Calculated properties

an isolated pair of neutral S and K atoms, lowest electronic state found, positive if the K end is positive / scalar-relativistic r2SCAN / dipole moment with the atoms 1.6 Å apart: 2.97 D / dipole moment with the atoms 1.8 Å apart: 5.43 D / dipole moment with the atoms 2 Å apart: 6.58 D / dipole moment with the atoms 2.2 Å apart: 7.52 D
Ca-doped, O-deficient tetragonal ZrO2 (P42/nmc) with Ca on 3.12% of cation sites and compensating vacancies on 1.56% of O sites, clamped to the polar phase's (111) plane at +2% biaxial strain, in its own lowest orientation, one quasi-random Zr31CaO63 cell / DFT-r2SCAN (remark: the same calculation in r2SCAN+rVV10 missed its lab check; the tetragonal cell is distorted, and is tetragonal only on average) / average clamped static dielectric constant: 44.8 / static permittivity normal to the film at fixed strain, with its fourfold axis at about 55° to the film's normal: 30.6 / smallest principal component of the clamped static dielectric tensor: 21.2 / second-largest principal static permittivity at constant strain: 36.4 / maximum principal value of the clamped static dielectric tensor (constant strain): 76.9
N on O's site in amorphous In-Ga-Zn oxide (In:Ga:Zn = 1:2:1), at an O site originally bonded to Ga at 1.84 Å, Ga at 1.87 Å, Zn at 2.33 Å, Fermi level at the conduction band minimum, against ½N2 and ½O2 / DFT-r2SCAN (remark: a learned potential made the glass; not checked against measurements, and a related check on crystals missed; a single hole may be bound too weakly; one site in one model) / defect formation energy, q = 0: 4.35 eV
a-SiO2 with a surface OH coverage of 4.1 per nm², reaction O-H* + Si(NCO)4 → O-Si(NCO)3* + HNCO, 1.45 nm² cell / r2SCAN+rVV10 (remark: this method missed its lab check on barriers; one patch of a glass that a learned potential made; the slab has a lower form) / apparent activation energy relative to the separated reactants: 0.23 eV
gas-phase reaction Ti(NMe2)4 + H2 → TiH(NMe2)3 + HNMe2 / transition-state theory on PBE0-D3(BJ) (remark: not checked against measurements) / log10(k′/s⁻¹), with k′ the pseudo-first-order rate constant at 100 Pa co-reactant and 200 °C: -8.4 / log10(k′/s⁻¹), with k′ the pseudo-first-order rate constant at 100 Pa co-reactant and 300 °C: -6.4 / log10(k′/s⁻¹), with k′ the pseudo-first-order rate constant at 100 Pa co-reactant and 400 °C: -4.9
KNi2In9 (space group P6/mmm), r2SCAN structure / LAK / average Fermi velocity: 7.16 ×10⁵ m/s
the gas-phase dissociative ionization e⁻ + HfCl4(C2H4) → HfCl4 + C2H4⁺ + 2 e⁻ / ωB97M-V//ωB97X-D3(BJ) (remark: not checked against measurements) / Eth (thermochemical, 0 K): 10.44 eV
O vacancy near the amorphous-Al2O3/bixbyite-In2O3(001) interface, 0.1 Å into the bixbyite In2O3 from interface 2, total charge 0, reaction: the O vacancy + H2 → 2 H on its cations / HISS (remark: one path at one site in one model; may include a change elsewhere in the stack; not checked against measurements) / total-energy change from initial to final state: -0.58 eV
carbon (space group Fd-3m), Mg_C, charge 0, spin 1, about C3v symmetry, nucleus: C with 4 C at 1.54 to 1.56 Å, 2.53 Å from the atom with the most spin, mean of 3 alike / r2SCAN on HSE06 geometries (remark: in a test radical the isotropic part was over 25% off the all-electron value) / A_iso(¹³C): 3.87 MHz / dipolar ¹³C hyperfine coupling constant T (A∥ = a_iso + 2T): -0.64 MHz
alpha-gallium mononitride, Sb_Ga, charge +1, spin 1/2, about C3v symmetry, nucleus: Ga with 4 N at 1.93 to 1.96 Å, 1.96 Å from the atom with the most spin, mean of 3 alike / DD-PBE0 on HSE06 geometries / CQ(⁶⁹Ga): 11.1 MHz / local spin population from Voronoi analysis: 0.002 electrons
monoclinic ZrO2 (space group P21/c), La on Zr's site, charge 0, spin 1/2, about C1 symmetry, nucleus: La with 7 O at 2.25 to 2.44 Å, part of the defect, 2.37 Å from the atom with the most spin / r2SCAN on HSE06 geometries (remark: a lower, rearranged state exists) / local spin population from Voronoi analysis: 0.024 electrons
bare Ru(0001) surface, surface Ru atom (bonded to H and 9 Ru; level with the adsorbate-free surface's top heavy atom; one of 4 alike) beside reacted Mo(C6H6)2 (split into C12H10Mo (on Ru) and 2 × H (on Ru)), coverage 0.99 per nm² / r2SCAN ΔSCF on r2SCAN+rVV10 geometries (remark: its lab check passed, but had no case like this; other products may be lower) / Ru 3d5/2 core-level binding energy (CLBE, Fermi-level reference, aligned to one measured peak): 279.65 eV / Ru 3d5/2 CLS relative to the substrate component: -0.34 eV / initial-state contribution to the substrate-referenced ruthenium 3d5/2 binding-energy shift: -0.28 eV / final-state contribution to the Ru 3d5/2 core-level shift relative to the substrate peak: -0.06 eV
gas-phase reaction Si(CH3)2(N(CH3)2)2 + SiH(OSiH3)3 → Si(CH3)2(N(CH3)2)(Si(OSiH3)3) + HN(CH3)2, second reactant: a molecular model of a hydride; surface modeled: silica / r2SCAN-D4//ωB97X-D3(BJ) (remark: not checked against measurements) / enthalpy change from reactants to products at 298 K: 74.3 kJ mol⁻¹
P42/nmc tetragonal Hf0.5Zr0.5O2 containing 6.25% tellurium on the metal sites, stress-free, one quasi-random Hf15Zr15Te2O64 cell / r2SCAN+rVV10 (remark: this method missed its lab check) / energy referenced to the polar Pca21 structure: 69.3 meV per formula unit
vacuum-separated HfO2 (001) slab containing 6 cation layers and constructed from the monoclinic structure (space group P21/c), 2×1 cell, bare, doped with 2 N for O and 1 O vacancy per 53 Å² cell, dopants in the second cation layer / r2SCAN+rVV10 (remark: not checked against measurements; the k-mesh can miss a band edge) / IP (surface near the dopants): 6.99 eV / ionization potential on the side away from the dopants: 7.18 eV / depth of the conduction band minimum below the vacuum level of the face near the dopants: 3.58 eV / EEA at the face opposite the dopant side: 3.77 eV / computed VBM–CBM gap (counting any surface states): 3.4 eV
AlCl3 adsorbed on bare In0.5Ga0.5As(110), coverage 0.69 per nm², intact / r2SCAN+rVV10 (remark: this method missed its lab check; the alloy is an ordered stand-in) / adsorption energy per half Al2Cl6 molecule consumed, free Al2Cl6 as reference: -1.47 eV